(1 0 0) tetragonal zirconium(IV) oxide surface, d_slab = 5.4 Å
functional: revPBE
electron affinity χ: 2.22 eV
expt.: ZrO2 (phase not stated): electron affinity = 2.07 eV

(11-20) ZnHgSTe surface (P3m1), d_slab = 6.5 Å
functional: HSE06+D3(BJ)
electron affinity χ: 3.87 eV

(11-20) ScAlN2 surface (P3m1), d_slab = 8.3 Å
functional: DFT-PBE
electron affinity χ: 1.82 eV

(1 1 0) Sc3InN4 surface (P4/mmm), d_slab = 9.1 Å
functional: DFT-PBE
electron affinity χ: 2.84 eV